Relaxed structures from a DFT study of the reaction N-H* + Ni(acac)2 → N-Ni(acac)* + Hacac (first ligand exchange) on β-Si3N4(0001) with 6.0 NH2 and 6.0 NH per nm²

They can include metastable forms and reference structures, such as a clean host or a free molecule. Learned potentials proposed many of the starting structures, and made any amorphous part.

A slab (C5H51N69NiO2Si45, net moment 2 μB), relaxed in r2SCAN+rVV10 with the first 60 atoms held:
173
Lattice="13.1581 0 0 -6.5791 11.3953 0 0 0 27.5" pbc="T T F"
H 10.907 0.976 6
H 6.859 1.361 6
H 1.971 1.461 6
H 4.328 4.775 6
H 0.28 5.159 6
H 8.55 5.26 6
H -2.251 8.573 6
H 6.859 8.958 6
H 1.971 9.058 6
H 4.546 1.866 6.36
H -0.657 2.727 6.36
H 9.269 3.005 6.359
H -2.033 5.664 6.36
H 5.922 6.525 6.36
H 2.689 6.803 6.359
H 4.546 9.463 6.36
H -0.657 10.323 6.36
H -3.89 10.602 6.359
N 8.772 0 7.197
Si 10.487 0.212 7.197
Si 7.731 1.379 7.197
Si 1.52 2.207 7.197
N -0.203 2.392 7.197
N 4.609 2.426 7.197
N 8.752 2.779 7.197
N 2.193 3.798 7.197
Si 3.908 4.011 7.197
Si 1.152 5.177 7.197
Si 8.099 6.006 7.197
N -1.97 6.225 7.197
N 6.376 6.191 7.197
N 2.173 6.577 7.197
N -4.386 7.597 7.197
Si -2.672 7.809 7.197
Si 7.731 8.975 7.197
Si 1.52 9.804 7.197
N -0.203 9.989 7.197
N 4.609 10.023 7.197
N -4.406 10.375 7.197
N 4.386 0 8.649
N 10.985 1.02 8.649
N 1.97 1.372 8.649
N 6.783 1.406 8.649
Si 5.059 1.591 8.649
Si -1.152 2.42 8.649
Si 9.251 3.586 8.649
N -2.193 3.799 8.649
N 4.406 4.818 8.649
N 0.203 5.205 8.649
N 8.549 5.171 8.649
Si -1.52 5.389 8.649
Si 5.427 6.218 8.649
Si 2.672 7.384 8.649
N 4.386 7.597 8.649
N -2.173 8.617 8.649
N 1.97 8.969 8.649
N 6.782 9.003 8.649
Si 5.059 9.188 8.649
Si -1.152 10.017 8.649
Si -3.908 11.183 8.649
Si 10.487 0.199 10.089
Si 7.734 1.387 10.103
Si 1.507 2.207 10.103
N -0.219 2.394 10.096
N 4.614 2.411 10.093
N 8.76 2.79 10.098
N 2.192 3.797 10.129
Si 3.912 3.997 10.101
Si 1.16 5.19 10.103
Si 8.085 6.009 10.1
N -1.961 6.214 10.094
N 6.359 6.187 10.096
N 2.179 6.593 10.098
N -4.385 7.597 10.126
Si -2.665 7.799 10.103
Si 7.742 8.986 10.1
Si 1.503 9.8 10.111
N -0.222 9.987 10.098
N 4.62 10.013 10.089
N -4.399 10.39 10.095
N 2.191 11.394 10.133
N 10.978 1.02 11.535
Si 9.25 3.608 11.55
Si 5.082 9.174 11.538
N 1.943 1.374 11.56
N 6.789 1.413 11.553
Si 5.068 1.584 11.555
Si -1.162 2.417 11.555
N -2.191 3.806 11.649
N 4.401 4.8 11.555
N 0.216 5.215 11.556
N 8.54 5.183 11.556
Si -1.501 5.392 11.554
Si 5.409 6.202 11.555
Si 2.659 7.407 11.565
N 4.383 7.595 11.648
N -2.174 8.599 11.559
N 1.953 8.981 11.565
N 6.799 9.004 11.552
Si -1.161 10.001 11.566
Si -3.916 11.196 11.561
N -2.197 11.391 11.655
N 4.54 2.453 12.928
N 8.74 2.73 12.924
N 6.416 6.204 12.937
N -2.015 6.256 12.937
N 2.154 6.538 12.947
N 4.586 10.058 12.907
N -4.417 10.319 12.942
Si 10.468 0.213 12.961
Si 7.697 1.377 13.029
Si 1.522 2.205 13.025
N -0.18 2.394 12.953
Si 3.879 4.027 13.018
Si 1.136 5.17 13.026
Si 8.11 6.01 13.015
Si -2.682 7.827 13.025
Si 7.714 8.955 13.026
N -0.16 9.994 12.951
Si 1.532 9.765 13.073
N 8.761 0.015 13.18
N 2.174 3.797 13.182
N 8.771 7.593 13.188
H 4.125 1.819 13.61
H -0.517 3.059 13.648
H -2.358 5.617 13.648
H 6.076 6.883 13.619
H 4.157 9.434 13.592
H -3.662 10.278 13.626
H 2.879 6.536 13.662
H -0.504 10.647 13.655
H 9.209 3.045 13.761
N 6.705 1.338 14.424
N 2.091 1.377 14.431
N 4.319 4.922 14.427
N 0.132 5.093 14.437
N -2.251 8.719 14.438
N 6.717 8.857 14.429
H 5.992 2.049 14.494
N 8.617 5.163 14.454
N 2.163 9.207 14.539
H 1.793 0.423 14.573
N 10.932 0.775 14.562
H 5.294 5.139 14.568
H -0.461 5.894 14.603
H -1.275 8.916 14.607
H 5.996 9.534 14.621
H 11.931 0.733 14.735
H 8.048 4.368 14.716
H 10.601 1.682 14.87
H 2.087 8.259 14.873
H 8.7 5.786 15.247
H 7.197 1.197 15.299
H 2.051 1.914 15.286
H 3.876 4.619 15.283
H 0.653 4.866 15.274
H -2.727 8.443 15.284
H 7.166 8.538 15.274
Ni 2.877 10.771 15.348
O 8.79 0.856 16.452
O 4.002 10.032 16.794
H 8.792 3.253 17.503
C 9.277 1.178 17.583
C 4.284 10.665 17.849
C 8.687 2.418 18.201
H 6.283 10.008 18.174
C 10.282 0.485 18.263
H 7.616 2.265 18.355
C 5.338 10.033 18.723
H 5.06 8.998 18.927
H 9.152 2.678 19.149
H 10.611 0.894 19.208
H 5.485 10.565 19.66

A slab (C5H51N69NiO2Si45, net moment 2 μB), relaxed in r2SCAN+rVV10 with the first 60 atoms held:
173
Lattice="13.1581 0 0 -6.5791 11.3953 0 0 0 27.5" pbc="T T F"
H 10.907 0.976 6
H 6.859 1.361 6
H 1.971 1.461 6
H 4.328 4.775 6
H 0.28 5.159 6
H 8.55 5.26 6
H -2.251 8.573 6
H 6.859 8.958 6
H 1.971 9.058 6
H 4.546 1.866 6.36
H -0.657 2.727 6.36
H 9.269 3.005 6.359
H -2.033 5.664 6.36
H 5.922 6.525 6.36
H 2.689 6.803 6.359
H 4.546 9.463 6.36
H -0.657 10.323 6.36
H -3.89 10.602 6.359
N 8.772 0 7.197
Si 10.487 0.212 7.197
Si 7.731 1.379 7.197
Si 1.52 2.207 7.197
N -0.203 2.392 7.197
N 4.609 2.426 7.197
N 8.752 2.779 7.197
N 2.193 3.798 7.197
Si 3.908 4.011 7.197
Si 1.152 5.177 7.197
Si 8.099 6.006 7.197
N -1.97 6.225 7.197
N 6.376 6.191 7.197
N 2.173 6.577 7.197
N -4.386 7.597 7.197
Si -2.672 7.809 7.197
Si 7.731 8.975 7.197
Si 1.52 9.804 7.197
N -0.203 9.989 7.197
N 4.609 10.023 7.197
N -4.406 10.375 7.197
N 4.386 0 8.649
N 10.985 1.02 8.649
N 1.97 1.372 8.649
N 6.783 1.406 8.649
Si 5.059 1.591 8.649
Si -1.152 2.42 8.649
Si 9.251 3.586 8.649
N -2.193 3.799 8.649
N 4.406 4.818 8.649
N 0.203 5.205 8.649
N 8.549 5.171 8.649
Si -1.52 5.389 8.649
Si 5.427 6.218 8.649
Si 2.672 7.384 8.649
N 4.386 7.597 8.649
N -2.173 8.617 8.649
N 1.97 8.969 8.649
N 6.782 9.003 8.649
Si 5.059 9.188 8.649
Si -1.152 10.017 8.649
Si -3.908 11.183 8.649
Si 10.487 0.199 10.089
Si 7.734 1.387 10.103
Si 1.507 2.207 10.103
N -0.219 2.394 10.096
N 4.614 2.411 10.093
N 8.76 2.79 10.098
N 2.192 3.797 10.129
Si 3.912 3.997 10.101
Si 1.16 5.19 10.103
Si 8.085 6.009 10.1
N -1.961 6.214 10.094
N 6.359 6.187 10.096
N 2.179 6.593 10.098
N -4.385 7.597 10.126
Si -2.665 7.799 10.102
Si 7.742 8.986 10.1
Si 1.503 9.8 10.111
N -0.222 9.987 10.099
N 4.62 10.013 10.089
N -4.399 10.39 10.095
N 2.191 11.394 10.133
N 10.979 1.02 11.535
Si 9.25 3.608 11.55
Si 5.082 9.174 11.539
N 1.943 1.374 11.56
N 6.789 1.412 11.553
Si 5.068 1.584 11.555
Si -1.162 2.417 11.555
N -2.191 3.806 11.649
N 4.401 4.8 11.556
N 0.216 5.215 11.556
N 8.54 5.183 11.556
Si -1.501 5.392 11.554
Si 5.408 6.202 11.555
Si 2.659 7.406 11.565
N 4.383 7.595 11.648
N -2.174 8.599 11.559
N 1.953 8.98 11.565
N 6.799 9.005 11.552
Si -1.161 10.001 11.566
Si -3.917 11.196 11.561
N -2.197 11.391 11.655
N 4.54 2.453 12.928
N 8.741 2.729 12.924
N 6.416 6.204 12.937
N -2.015 6.256 12.937
N 2.154 6.538 12.946
N 4.586 10.058 12.907
N -4.417 10.319 12.942
Si 10.468 0.213 12.96
Si 7.697 1.376 13.029
Si 1.522 2.204 13.025
N -0.18 2.394 12.953
Si 3.879 4.027 13.018
Si 1.136 5.17 13.026
Si 8.11 6.01 13.015
Si -2.682 7.827 13.025
Si 7.714 8.955 13.026
N -0.16 9.994 12.951
Si 1.532 9.765 13.072
N 8.761 0.014 13.179
N 2.174 3.797 13.182
N 8.771 7.593 13.188
H 4.125 1.818 13.61
H -0.517 3.059 13.648
H -2.358 5.617 13.648
H 6.076 6.882 13.618
H 4.155 9.433 13.59
H -3.662 10.278 13.626
H 2.879 6.536 13.661
H -0.504 10.647 13.655
H 9.206 3.048 13.762
N 6.706 1.337 14.424
N 2.09 1.377 14.431
N 4.319 4.922 14.427
N 0.131 5.091 14.437
N -2.251 8.719 14.438
N 6.718 8.856 14.429
H 5.992 2.047 14.494
N 8.617 5.163 14.454
N 2.162 9.206 14.539
H 1.792 0.423 14.572
N 10.932 0.776 14.561
H 5.295 5.139 14.568
H -0.461 5.893 14.603
H -1.275 8.916 14.608
H 5.994 9.53 14.623
H 11.93 0.725 14.736
H 8.045 4.37 14.718
H 10.612 1.688 14.865
H 2.086 8.259 14.874
H 8.703 5.787 15.247
H 7.197 1.196 15.3
H 2.048 1.912 15.287
H 3.877 4.618 15.283
H 0.653 4.864 15.274
H -2.728 8.443 15.284
H 7.165 8.533 15.274
Ni 2.878 10.771 15.345
O 8.789 0.849 16.457
O 4.017 10.034 16.782
H 8.837 3.26 17.507
C 9.293 1.179 17.578
C 4.317 10.677 17.827
H 6.323 10.032 18.116
C 10.314 0.495 18.244
C 8.711 2.422 18.197
H 7.636 2.282 18.336
C 5.39 10.057 18.685
H 5.122 9.023 18.904
H 10.658 0.913 19.18
H 9.168 2.67 19.152
H 5.555 10.599 19.614

A slab (C5H51N69NiO2Si45), relaxed in r2SCAN+rVV10 with the first 60 atoms held:
173
Lattice="13.1581 0 0 -6.5791 11.3953 0 0 0 27.5" pbc="T T F"
H 10.907 0.976 6
H 6.859 1.361 6
H 1.971 1.461 6
H 4.328 4.775 6
H 0.28 5.159 6
H 8.55 5.26 6
H -2.251 8.573 6
H 6.859 8.958 6
H 1.971 9.058 6
H 4.546 1.866 6.36
H -0.657 2.727 6.36
H 9.269 3.005 6.359
H -2.033 5.664 6.36
H 5.922 6.525 6.36
H 2.689 6.803 6.359
H 4.546 9.463 6.36
H -0.657 10.323 6.36
H -3.89 10.602 6.359
N 8.772 0 7.197
Si 10.487 0.212 7.197
Si 7.731 1.379 7.197
Si 1.52 2.207 7.197
N -0.203 2.392 7.197
N 4.609 2.426 7.197
N 8.752 2.779 7.197
N 2.193 3.798 7.197
Si 3.908 4.011 7.197
Si 1.152 5.177 7.197
Si 8.099 6.006 7.197
N -1.97 6.225 7.197
N 6.376 6.191 7.197
N 2.173 6.577 7.197
N -4.386 7.597 7.197
Si -2.672 7.809 7.197
Si 7.731 8.975 7.197
Si 1.52 9.804 7.197
N -0.203 9.989 7.197
N 4.609 10.023 7.197
N -4.406 10.375 7.197
N 4.386 0 8.649
N 10.985 1.02 8.649
N 1.97 1.372 8.649
N 6.783 1.406 8.649
Si 5.059 1.591 8.649
Si -1.152 2.42 8.649
Si 9.251 3.586 8.649
N -2.193 3.799 8.649
N 4.406 4.818 8.649
N 0.203 5.205 8.649
N 8.549 5.171 8.649
Si -1.52 5.389 8.649
Si 5.427 6.218 8.649
Si 2.672 7.384 8.649
N 4.386 7.597 8.649
N -2.173 8.617 8.649
N 1.97 8.969 8.649
N 6.782 9.003 8.649
Si 5.059 9.188 8.649
Si -1.152 10.017 8.649
Si -3.908 11.183 8.649
Si 10.492 0.197 10.096
Si 7.742 1.382 10.079
Si 1.506 2.204 10.101
N -0.217 2.396 10.093
N 4.607 2.41 10.089
N 8.761 2.784 10.091
N 2.189 3.795 10.132
Si 3.907 3.998 10.098
Si 1.156 5.187 10.101
Si 8.088 6.007 10.101
N -1.959 6.214 10.097
N 6.361 6.19 10.095
N 2.18 6.585 10.091
N -4.373 7.595 10.132
Si -2.647 7.811 10.115
Si 7.743 8.98 10.096
Si 1.492 9.8 10.105
N -0.23 9.992 10.133
N 4.615 10.009 10.09
N -4.396 10.384 10.092
N 2.193 11.392 10.125
N 10.998 1.004 11.544
N 6.782 1.408 11.518
Si 5.056 1.571 11.537
Si -1.164 2.411 11.55
N 1.96 8.97 11.547
N 6.788 9.002 11.537
Si 5.075 9.178 11.546
N 1.952 1.366 11.553
Si 9.237 3.591 11.556
N 4.409 4.793 11.553
N 0.209 5.208 11.555
N 8.512 5.154 11.553
Si -1.511 5.383 11.557
Si 5.408 6.203 11.552
Si 2.664 7.398 11.551
N 4.382 7.593 11.641
N -2.152 8.604 11.585
Si -3.91 11.182 11.559
N 10.955 3.793 11.652
Si -1.117 10.013 11.678
N -2.195 11.386 11.673
Si 7.762 1.295 12.92
N -0.166 2.415 12.938
N 4.536 2.43 12.935
N 8.733 2.702 12.943
N -2.032 6.24 12.941
N 6.39 6.188 12.947
N 2.176 6.506 12.926
N 4.613 10.048 12.937
N -4.425 10.307 12.934
Si 10.52 0.214 13.005
Si 1.526 2.199 13.011
Si 3.888 4.023 13.013
Si 1.142 5.153 13.013
Si 8.084 5.985 13.009
Si -2.732 7.799 13.004
Si 7.7 8.945 13.003
Si 1.549 9.783 13.029
N 8.724 7.568 13.129
N -0.126 10.048 13.093
N 2.24 11.375 13.145
N 2.187 3.785 13.179
H 3.994 1.804 13.539
H 9.514 2.616 13.597
H -0.501 3.096 13.618
H -2.449 5.603 13.619
H 2.925 6.476 13.615
H 6.068 6.887 13.617
H 4.136 9.421 13.594
H -3.664 10.233 13.611
H 5.822 1.836 14.069
N 6.65 1.257 14.293
N 10.917 1.129 14.422
N 2.108 1.364 14.409
N 4.33 4.905 14.432
N 0.138 5.089 14.421
N 8.665 5.166 14.42
N -2.421 8.681 14.438
N 6.715 8.855 14.423
N 2.315 8.955 14.359
H 1.825 0.403 14.536
H 8.38 4.206 14.547
H 5.308 5.13 14.546
H -0.516 5.852 14.535
H 1.921 8.041 14.539
H 11.893 1.337 14.579
H 6.039 9.59 14.569
H -1.453 8.776 14.702
Ni -0.322 10.885 14.871
H 7.062 1.649 15.136
H -2.969 8.366 15.228
H 2.23 9.507 15.204
H 10.477 0.779 15.263
H 2.065 1.889 15.271
H 3.933 4.532 15.284
H 0.645 4.908 15.277
H 8.579 5.696 15.276
H 7.225 8.64 15.269
O -0.12 9.223 15.729
O 5.852 0.34 16.473
H -0.792 6.889 16.836
H 0.932 7.202 16.937
C -0.285 8.95 16.961
C -0.04 7.514 17.326
C -0.886 11.219 17.627
C -0.679 9.873 17.931
H 4.279 1.193 18.428
H -0.079 7.347 18.4
C 5.257 0.786 18.693
H 5.952 1.626 18.736
H -0.81 9.54 18.95
H 5.195 0.314 19.672

A slab (C5H51N69NiO2Si45, net moment 2 μB), relaxed in r2SCAN+rVV10 with the first 60 atoms held:
173
Lattice="13.1581 0 0 -6.5791 11.3953 0 0 0 27.5" pbc="T T F"
H 10.907 0.976 6
H 6.859 1.361 6
H 1.971 1.461 6
H 4.328 4.775 6
H 0.28 5.159 6
H 8.55 5.26 6
H -2.251 8.573 6
H 6.859 8.958 6
H 1.971 9.058 6
H 4.546 1.866 6.36
H -0.657 2.727 6.36
H 9.269 3.005 6.359
H -2.033 5.664 6.36
H 5.922 6.525 6.36
H 2.689 6.803 6.359
H 4.546 9.463 6.36
H -0.657 10.323 6.36
H -3.89 10.602 6.359
N 8.772 0 7.197
Si 10.487 0.212 7.197
Si 7.731 1.379 7.197
Si 1.52 2.207 7.197
N -0.203 2.392 7.197
N 4.609 2.426 7.197
N 8.752 2.779 7.197
N 2.193 3.798 7.197
Si 3.908 4.011 7.197
Si 1.152 5.177 7.197
Si 8.099 6.006 7.197
N -1.97 6.225 7.197
N 6.376 6.191 7.197
N 2.173 6.577 7.197
N -4.386 7.597 7.197
Si -2.672 7.809 7.197
Si 7.731 8.975 7.197
Si 1.52 9.804 7.197
N -0.203 9.989 7.197
N 4.609 10.023 7.197
N -4.406 10.375 7.197
N 4.386 0 8.649
N 10.985 1.02 8.649
N 1.97 1.372 8.649
N 6.783 1.406 8.649
Si 5.059 1.591 8.649
Si -1.152 2.42 8.649
Si 9.251 3.586 8.649
N -2.193 3.799 8.649
N 4.406 4.818 8.649
N 0.203 5.205 8.649
N 8.549 5.171 8.649
Si -1.52 5.389 8.649
Si 5.427 6.218 8.649
Si 2.672 7.384 8.649
N 4.386 7.597 8.649
N -2.173 8.617 8.649
N 1.97 8.969 8.649
N 6.782 9.003 8.649
Si 5.059 9.188 8.649
Si -1.152 10.017 8.649
Si -3.908 11.183 8.649
N 8.774 0 10.122
Si 10.494 0.197 10.1
Si 7.741 1.385 10.092
Si 1.505 2.209 10.105
N -0.222 2.398 10.094
N 4.61 2.409 10.096
N 8.752 2.796 10.1
N 2.192 3.799 10.128
Si 3.911 4 10.101
Si 1.157 5.189 10.101
Si 8.087 6.005 10.103
N -1.963 6.213 10.098
N 6.363 6.185 10.095
N 2.187 6.582 10.089
N -4.385 7.596 10.133
Si -2.665 7.802 10.099
Si 7.739 8.986 10.103
Si 1.51 9.801 10.101
N -0.216 9.991 10.09
N 4.628 10.011 10.097
N -4.396 10.39 10.101
N 6.786 1.405 11.538
Si 5.07 1.58 11.55
Si -1.182 2.418 11.546
Si 2.679 7.396 11.545
N -2.18 8.619 11.543
N 1.999 8.974 11.533
N 10.98 1.008 11.551
N 1.952 1.385 11.563
Si 9.225 3.597 11.571
N 4.423 4.792 11.558
N 0.21 5.215 11.554
N 8.53 5.18 11.567
Si -1.508 5.393 11.564
Si 5.426 6.201 11.56
N 6.801 9.007 11.56
Si 5.078 9.18 11.56
Si -1.117 9.997 11.585
Si -3.914 11.205 11.561
N 10.943 3.808 11.663
N 4.398 7.588 11.65
N -2.189 11.39 11.693
N -0.187 2.43 12.92
N 4.573 2.453 12.943
N 6.432 6.22 12.947
N 2.183 6.505 12.919
N -0.135 9.986 12.938
N 4.585 10.047 12.947
N -4.421 10.326 12.938
Si 10.485 0.219 13.015
Si 7.723 1.3 12.978
Si 1.496 2.216 13.032
N 8.708 2.708 12.956
Si 3.892 4.026 13.017
Si 1.147 5.151 13.014
Si 8.127 6.018 13.029
N -2 6.281 12.952
Si -2.677 7.851 12.995
Si 7.717 8.963 13.029
Si 1.522 9.775 13.007
N 2.197 3.788 13.163
N -4.373 7.613 13.207
N 2.206 11.372 13.167
H 9.482 2.634 13.619
H -0.533 3.08 13.622
H -2.428 5.652 13.631
H 2.934 6.469 13.607
H 6.079 6.892 13.627
H 4.11 9.425 13.608
H 4.229 1.818 13.654
H -3.811 10.48 13.732
N 10.902 1.132 14.427
N 6.667 1.195 14.405
N 4.331 4.914 14.431
N 0.163 5.068 14.427
N 8.704 5.184 14.429
N -2.107 8.752 14.426
N 2.164 8.944 14.392
N 6.734 8.896 14.443
H 1.305 0.494 14.534
N 1.735 1.413 14.527
H 6.082 2.017 14.527
H 1.867 7.979 14.458
Ni -1.064 10.77 14.455
H 11.877 1.352 14.577
H 8.409 4.226 14.555
H 5.307 5.125 14.582
H -0.506 5.794 14.624
H 6.015 9.592 14.575
H -1.183 8.414 14.685
H 2.656 1.306 14.932
H 7.234 1.067 15.239
H -2.721 8.597 15.22
H 1.882 9.427 15.237
H 10.477 0.773 15.271
H 3.866 4.627 15.28
H 0.607 4.702 15.256
H 8.649 5.709 15.29
H 7.193 8.636 15.303
O 4.149 0.175 15.641
O -0.023 10.138 16.037
C -2.593 11.3 16.874
H 1.861 0.055 17.023
C -0.475 10.041 17.216
H 2.705 1.539 17.376
C 2.746 0.458 17.521
C -1.709 10.543 17.655
H 0.593 8.308 17.842
C 0.419 9.327 18.195
H 1.391 9.822 18.219
H 2.7 0.23 18.584
H -1.971 10.387 18.693
H 0.004 9.295 19.2

A slab (C5H51N69NiO2Si45), relaxed in r2SCAN+rVV10 with the first 60 atoms held:
173
Lattice="13.1581 0 0 -6.5791 11.3953 0 0 0 27.5" pbc="T T F"
H 10.907 0.976 6
H 6.859 1.361 6
H 1.971 1.461 6
H 4.328 4.775 6
H 0.28 5.159 6
H 8.55 5.26 6
H -2.251 8.573 6
H 6.859 8.958 6
H 1.971 9.058 6
H 4.546 1.866 6.36
H -0.657 2.727 6.36
H 9.269 3.005 6.359
H -2.033 5.664 6.36
H 5.922 6.525 6.36
H 2.689 6.803 6.359
H 4.546 9.463 6.36
H -0.657 10.323 6.36
H -3.89 10.602 6.359
N 8.772 0 7.197
Si 10.487 0.212 7.197
Si 7.731 1.379 7.197
Si 1.52 2.207 7.197
N -0.203 2.392 7.197
N 4.609 2.426 7.197
N 8.752 2.779 7.197
N 2.193 3.798 7.197
Si 3.908 4.011 7.197
Si 1.152 5.177 7.197
Si 8.099 6.006 7.197
N -1.97 6.225 7.197
N 6.376 6.191 7.197
N 2.173 6.577 7.197
N -4.386 7.597 7.197
Si -2.672 7.809 7.197
Si 7.731 8.975 7.197
Si 1.52 9.804 7.197
N -0.203 9.989 7.197
N 4.609 10.023 7.197
N -4.406 10.375 7.197
N 4.386 0 8.649
N 10.985 1.02 8.649
N 1.97 1.372 8.649
N 6.783 1.406 8.649
Si 5.059 1.591 8.649
Si -1.152 2.42 8.649
Si 9.251 3.586 8.649
N -2.193 3.799 8.649
N 4.406 4.818 8.649
N 0.203 5.205 8.649
N 8.549 5.171 8.649
Si -1.52 5.389 8.649
Si 5.427 6.218 8.649
Si 2.672 7.384 8.649
N 4.386 7.597 8.649
N -2.173 8.617 8.649
N 1.97 8.969 8.649
N 6.782 9.003 8.649
Si 5.059 9.188 8.649
Si -1.152 10.017 8.649
Si -3.908 11.183 8.649
Si 10.492 0.197 10.096
Si 7.741 1.382 10.079
Si 1.506 2.204 10.101
N -0.217 2.396 10.093
N 4.607 2.41 10.089
N 8.761 2.784 10.091
N 2.189 3.795 10.132
Si 3.907 3.998 10.098
Si 1.155 5.186 10.101
Si 8.088 6.007 10.101
N -1.959 6.214 10.097
N 6.361 6.19 10.095
N 2.18 6.585 10.091
N -4.373 7.595 10.132
Si -2.647 7.811 10.115
Si 7.743 8.98 10.096
Si 1.492 9.801 10.105
N -0.23 9.992 10.133
N 4.615 10.009 10.09
N -4.396 10.384 10.092
N 2.193 11.392 10.125
N 10.999 1.004 11.544
N 6.782 1.408 11.518
Si 5.056 1.571 11.537
Si -1.164 2.411 11.55
N 1.96 8.971 11.547
N 6.788 9.001 11.537
Si 5.075 9.178 11.546
N 1.952 1.366 11.553
Si 9.237 3.591 11.556
N 4.409 4.792 11.553
N 0.209 5.208 11.555
N 8.512 5.154 11.553
Si -1.511 5.383 11.557
Si 5.407 6.203 11.551
Si 2.664 7.398 11.551
N 4.382 7.593 11.641
N -2.152 8.604 11.585
Si -3.91 11.182 11.559
N 10.955 3.793 11.652
Si -1.117 10.013 11.679
N -2.195 11.386 11.674
Si 7.762 1.295 12.919
N -0.165 2.415 12.937
N 4.537 2.431 12.936
N 8.733 2.702 12.943
N -2.033 6.239 12.941
N 6.39 6.187 12.947
N 2.176 6.507 12.925
N 4.614 10.047 12.937
N -4.426 10.306 12.934
Si 10.521 0.214 13.005
Si 1.526 2.199 13.011
Si 3.888 4.023 13.013
Si 1.142 5.152 13.013
Si 8.084 5.984 13.009
Si -2.733 7.799 13.004
Si 7.7 8.945 13.003
Si 1.55 9.782 13.029
N 8.724 7.568 13.129
N -0.126 10.048 13.094
N 2.241 11.375 13.144
N 2.187 3.785 13.18
H 3.994 1.804 13.539
H 9.514 2.616 13.596
H -0.501 3.095 13.619
H -2.451 5.603 13.618
H 2.926 6.476 13.614
H 6.068 6.886 13.617
H 4.137 9.42 13.594
H -3.664 10.232 13.611
H 5.823 1.833 14.07
N 6.652 1.257 14.294
N 10.918 1.129 14.422
N 2.108 1.364 14.409
N 4.328 4.907 14.431
N 0.137 5.09 14.421
N 8.665 5.166 14.42
N -2.422 8.682 14.437
N 6.715 8.854 14.423
N 2.315 8.955 14.359
H 1.826 0.402 14.535
H 8.38 4.206 14.546
H -0.519 5.851 14.529
H 1.92 8.043 14.542
H 11.894 1.336 14.579
H 5.305 5.131 14.553
H 6.04 9.59 14.571
H -1.453 8.784 14.695
Ni -0.314 10.884 14.874
H 7.064 1.65 15.136
H -2.964 8.365 15.229
H 2.233 9.509 15.203
H 10.478 0.779 15.263
H 2.069 1.887 15.272
H 3.919 4.546 15.282
H 0.644 4.917 15.278
H 8.579 5.695 15.276
H 7.226 8.639 15.268
O -0.121 9.22 15.73
O 5.873 0.34 16.481
H -0.787 6.882 16.803
H 0.931 7.202 16.964
C -0.292 8.945 16.961
C -0.055 7.507 17.322
C -0.868 11.217 17.633
C -0.683 9.868 17.932
H 4.41 1.323 18.391
H -0.128 7.331 18.393
C 5.309 0.791 18.707
H 6.095 1.538 18.837
H -0.82 9.532 18.95
H 5.124 0.296 19.658
